Simulation summary

ZrSrAs2O8 (space group C2/m, #12) by rMGGAC (remark: doubtful) => electron effective mass 1.06 m0
CuPt-ordered Ga0.5Al0.5As (space group R3m, #160), external pressure of 1.5 GPa by DD-RSH-CAM => theoretical smallest valence-to-conduction band gap at the same k-point 1.896 eV
WV3Si2C2 (space group P3m1, #156), cell parameters taken from V3WAl2C2 by PBEsol => ρ(300 K) 48 μΩ cm
ordered Sc0.5In0.25Al0.25N (space group P4mm, #99) by PBEsol => average volume per atom 11 Å³ per atom
SrIrZn2 intermetallic (space group R3m, #160), -4.5% biaxial strain in (0001), no Poisson relaxation by PBEsol => minimum optical phonon frequency ω_min at the Γ point (imaginary modes negative) 39.91 1/cm
CsScO2 (cesium scandium oxide) (space group P63/mmc, #194) by MACE-MPA-0 (machine-learned potential) => C44 29.76 GPa, Hill-averaged Poisson ratio 0.272, longitudinal acoustic velocity (polycrystalline average) 5.484 km/s, isotropic aggregate V_S 3.070 km/s, θ_D from elastic constants 399.0 K
Al2GaP2As (space group I-4m2, #119), (001) in-plane biaxial strain of +1.5% by GFN1-xTB (tight binding) => E_strain 2.826 meV/atom, mean biaxial stress (tension positive) 1.367 GPa
ordered AlP0.2As0.6Sb0.2 (space group R3m, #160) by GFN1-xTB (tight binding) => average volume per atom 22 Å³ per atom
Hg4PbS4Se (space group R3m, #160) by r2SCAN => theoretical smallest valence-to-conduction band gap at the same k-point 0.265 eV
Ta2V3Mn intermetallic (space group R-3m, #166), cell parameters taken from Zr2V3Mn by HSE06 => D(E) averaged from about 0.2 eV below to about 0.2 eV above E_F 0.350 states/eV per atom
B3Al2N3P2 (space group R3m, #160) by r2SCAN => D(E) averaged from about 0.2 eV below to about 0.2 eV above E_F 0.129 states/eV per atom
Rb2KInI2Br2 (space group P2/m) by mTASK (remark: doubtful) => hole effective mass (harmonic mean over directions) 1.979 m0
ordered In0.5Al0.5S0.5Te0.5 (space group Pm, #6), (001) in-plane biaxial strain of +0.5% by PBEsol => minimum optical phonon frequency ω_min at the Γ point (imaginary modes negative) 38.52 1/cm, direction-averaged optical dielectric constant 13.15, polarization-averaged long-wavelength refractive index 3.626
ordered Ga0.2Al0.8N (space group R3m, #160) by r2SCAN => hole effective mass (harmonic mean over directions) 0.698 m0
Pt2CuZn (space group I4/mmm) by PBEsol => C13 193.2 GPa, C33 228.6 GPa, C44 101.1 GPa, direction-averaged ω_p 6.982 eV, Drude plasma frequency for light polarized in the basal plane 6.770 eV, c-axis Drude plasma frequency 7.389 eV
SnCs2Cl2I2 (space group I4/mmm, #139) by PET-OMAD-S+D3(BJ) (machine-learned potential) => modulus of rigidity (Hill average) 5.44 GPa, VRH Young's modulus 14.83 GPa, C11 45.23 GPa, C12 9.13 GPa, C13 5.54 GPa, C33 34.73 GPa
ordered Ga0.4Al0.6P (space group Imm2, #44), cell parameters taken from Ga2Al3As5 by DD-r2SCANH => theoretical energy gap 2.6 eV
beta-ZrSi, -1.2% strain applied along the [010] axis by HISS => D(E) averaged from about 0.2 eV below to about 0.2 eV above E_F 0.204 states/eV per atom, E_strain 2.804 meV/atom, tension-positive uniaxial stress -4.365 GPa
CsScSe2 (cesium scandium selenide) (space group R3m, #160) by DSH => theoretical energy gap 2.9 eV
3C-SiC, applied [110]–[001] shear of +0.75% by LDA => E_strain 0.455 meV/atom, shear stress component 1.883 GPa
Ag2Li2SrP2 (silver lithium strontium phosphide) (space group R-3m, #166), cell parameters taken from Na2Li2SrP2 by r2SCAN => ⟨d_NN⟩ 2.742 Å, mean Ag-site bond distance (CN = 11) 2.913 Å
Ba3Ta2O8 (barium tantalum oxide) (space group R-3m, #166) by HISS => theoretical energy gap 6.8 eV
BaLa2Cd intermetallic (space group P4mm, #99) by PBEsol => bulk elastic modulus 24 GPa
KLiPtF6 (potassium lithium platinum fluoride) (space group P312, #149) by PBEsol => modulus of rigidity (Hill average) 12.45 GPa, VRH Young's modulus 32.49 GPa, C11 45.85 GPa, C12 20.18 GPa, C13 19.72 GPa